Calculated properties

When a bilayer of α-In2Se3-type Al2Se3 (fourfold side up) on α-In2Se3-type Al2Se3 (fourfold side down) sliding from AbBcA BcAaB to AbBcA CaBbC stacking (sites lettered from the bottom, anions in capitals) is calculated with rev-vdW-DF2 (remark: not checked against measurements; sensitive to the choice of valence shells), the interlayer binding energy (in AbBcA BcAaB stacking) is 17.66 meV/Å² and the peak interlayer shear stress (out of AbBcA BcAaB stacking) is 356 MPa. We ran r²SCAN-D4//ωB97X-D3(BJ) on the gas-phase dissociative ionization e⁻ + Cu(MeCp)2 → Cu(MeCp)⁺ + MeCp + 2 e⁻ (remark: not checked against measurements) and found that its 0 K thermochemical limit for the reaction is 9.61 eV. When oxygen trapped by the carbon vacancy in tantalum hemicarbide (space group #164) (O next to 6 Ta, including the vacancy's formation, O taken from O2 gas, removed C referred to the pure element) is calculated with RPBE on rescaled r²SCAN geometries (remark: not checked against measurements), the solution energy E<sub>sol</sub> excluding zero-point energy is -0.74 eV and the solution energy E<sub>sol</sub> with r²SCAN ZPE is -0.71 eV. When the point defect Sn<sub>S</sub> in Ge<sub>4</sub>SeS<sub>3</sub> (space group #2) (an ordered alloy, on the 2i site with 3 Ge neighbours at a mean 2.43 Å) is calculated with HSE06 (remark: a charge may not be stable), the (0/-) CTL above the VBM is 0.90 eV, the (0/-) CTL below the CBM is 0.74 eV, the (-/2-) CTL above the VBM is 0.92 eV and the (-/2-) CTL below the CBM is 0.72 eV. When the reaction Ru(dmbd)(CO)3* → Ru(dmbd)(CO)2* + CO* on Al-terminated RuAl(100) precovered with 22.3 Ru per nm² (1.61 nm² cell, dmbd: 2,3-dimethylbutadiene) is calculated with optB88-vdW//rev-vdW-DF2 (remark: the same calculation in rev-vdW-DF2 missed its lab check on clean surfaces' barriers; the search may have missed a lower arrangement of the layer; it binds differently on the clean surface), the ΔE<sub>TS</sub> relative to the clean surface (gas-phase reference for both) is -4.40 eV. When interstitial La in a-SiCN:H with 39 at.% H (charge 0, mean over cells' lowest sites) is calculated with r²SCAN (remark: not checked against measurements; the glass is a bond-switching model), the solution energy relative to bulk La is -0.39 eV. We ran r²SCAN+rVV10 on a gain peak (mostly the O-H stretch of OH bonded to Si) in the infrared difference spectrum (after less before, reacting groups only, field normal to the surface, 20 cm-1 line width) of the step O-Hf(C5H5)2Cl* + H2O → O-Hf(C5H5)2(OH)* + HCl (earlier: HfCp2Cl2 binds at O-H and loses Cl as HCl) on Q³ α-cristobalite SiO<sub>2</sub>(101) surface (4.9 SiOH nm⁻²) (1.6 nm² cell) (remark: such values missed their lab check in r2SCAN+rVV10; the product may have lower forms) and found that its harmonic vibrational frequency is 3820 cm-1. We ran rev-vdW-DF2 on adsorbed SiH<sub>2</sub>I on Si-terminated CoSi<sub>2</sub>(111) carrying 5.4 pre-adsorbed Co per nm² (1.12 nm² cell) and found that its Bader net charge Q<sub>ads</sub> is 0.06 e, its work function change upon adsorption, ΔΦ is 0.06 eV and its highest adsorbate normal-mode frequency (harmonic approximation) is 1480 cm-1. We ran HSE06 on vanadium substituting for Y in yttrium aluminum garnet (YAG) (remark: this method missed its lab check on levels) and found that its FWHM at 300 K of the luminescence from hole capture by a centre of charge -1 is 0.72 eV. We ran rev-vdW-DF2 on SiH<sub>3</sub>CH<sub>3</sub>* → CH<sub>3</sub>* + SiH<sub>3</sub>* on tetragonal MoSi<sub>2</sub>(112) (Si-terminated) with 8.1 Cl/nm² preadsorbed (1.24 nm² cell) (remark: this method missed its lab check on clean surfaces' barriers; the surface itself rearranges; the layer has a lower arrangement that the search missed; the layer rearranges into a higher form than its reference, and a lower one may exist; may include a further rebuilding of the surface) and found that its E<sub>TS</sub> − E<sub>IS</sub>, with the adsorbed reactant as initial state is 2.56 eV. When an O atom (of a hydroxyl; neighbours In at 2.15 Å (which has 5 O), Zn at 2.30 Å (5 O), In at 2.42 Å (5 O); H at 0.974 Å; 0.97 Å from the defect) at interstitial H (charge +1; as a hydroxyl; nearest metals Zn at 2.6 Å, In at 2.6 Å, In at 2.7 Å, Zn at 2.9 Å and Ga at 3.2 Å) in a-InGaZnO<sub>4</sub> cooled at a rate of 270 × 10¹² K/s (1 eV broadening, energy scale calibrated to ZnO's measured peak) is calculated with r²SCAN with half a core hole (remark: such values missed their lab check; a learned potential made the glass; includes a lasting rearrangement of the glass), the O K-edge absorption threshold (taken at a cross-section of 0.25 Mb) is 532.75 eV, the normalized first moment of the O K-edge XAS spectrum over 528–548 eV is 539.74 eV, the location of the 1st of 2 maxima in the O K-edge absorption cross-section is 537.5 eV and the absorption peak position E<sub>peak</sub> at the O K edge (peak 2 of 2) is 539.5 eV. We ran HISS on O vacancy close to the Si(111)/SiO<sub>2</sub> interface (2.2 Å into the amorphous SiO2 from interface 2, at a site bonded to 2 Si) (remark: one site in one model; shallow levels aren't counted) and found that its q for all E<sub>F</sub> within the Si band gap is 0.00 e.